Computed values

[r²SCAN with half a core hole] amorphous In-Ga-Zn oxide (In:Ga:Zn = 1:1:4), O atom (neighbours Ga at 1.83 Å (which has 4 O), Zn at 1.98 Å (4 O), In at 2.14 Å (5 O)), defect-free, quenched sample 3, 1 eV broadening, energy scale calibrated to ZnO's measured peak (remark: such values missed their lab check; a learned potential made the glass): onset of the O K-edge absorption (where the cross-section reaches 0.25 Mb) = 531.85 eV, centroid of the O K-edge absorption (over 528 to 548 eV) = 538.71 eV, peak energy of the O K-edge absorption (1st of 3 peaks) = 537.4 eV, peak energy of the O K-edge absorption (2nd of 3 peaks) = 540.3 eV, peak energy of the O K-edge absorption (3rd of 3 peaks) = 544.6 eV
[LAK with a full core hole on r²SCAN geometries] low-density a-InGaZnO4 (ρ = 5.24 g/cm³), O atom (of those within 4 Å) whose 1s level changes most at an O vacancy (charge +2) (remark: such values missed their lab check; a learned potential made the glass; most sites include a lasting rearrangement of the glass): onset of the O K-edge absorption (where the cross-section reaches 0.25 Mb, with 1 eV broadening, calibrated to ZnO's measured peak, mean over 16 sites) = 531.53 eV, onset of the O K-edge absorption (where the cross-section reaches 0.25 Mb, with 1 eV broadening, calibrated to ZnO's measured peak, lowest of 16 sites) = 530.52 eV, onset of the O K-edge absorption (where the cross-section reaches 0.25 Mb, with 1 eV broadening, calibrated to ZnO's measured peak, highest of 16 sites) = 532.32 eV, scatter (1σ) of the onset of the O K-edge absorption (over 16 sites) = 0.58 eV, centroid of the O K-edge absorption (over 528 to 548 eV, with 1 eV broadening, calibrated to ZnO's measured peak, mean over 16 sites) = 538.37 eV, centroid of the O K-edge absorption (over 528 to 548 eV, with 1 eV broadening, calibrated to ZnO's measured peak, lowest of 16 sites) = 538.04 eV